Calculated properties

the gas-phase oxidative addition CuCl + N2H4 → Cu(NH2)2Cl was studied in ωB97X-D3(BJ), where its Hirshfeld charge q_Cu in reactant 1 equals 0.42 e, its length of the reacting N–N bond in the second reactant equals 1.42 Å, its Mayer bond order for the N-N bond of the second reactant that undergoes reaction equals 1.08 and its q_Hirshfeld(N) at the reaction site in reactant 2 equals -0.23 e. the gas-phase oxidative addition Cu(acac) + H2 → CuH2(acac) (acac: acetylacetonate) was studied in ωB97X-D3(BJ), where its Hirshfeld charge q_Cu in reactant 1 equals 0.41 e, its length of the reacting H–H bond in the second reactant equals 0.76 Å and its Mayer bond order for the H-H bond of the second reactant that undergoes reaction equals 1.00.